When Ag4Sn2Se3STe2 [P1] is calculated with GGA-PBEsol, the formation energy is -0.15 eV per atom.
When PbZnS2 [Pmn21] is calculated with r²SCAN, the formation energy is -0.77 eV per atom.
We ran PET-OMAD-S (machine-learned potential) on TaWSi2As2 [#99] and found that its formation energy is -0.39 eV per atom.
We ran GGA-PBEsol on Ti3Ni3InGa2 [#38] and found that its formation energy is -0.50 eV per atom.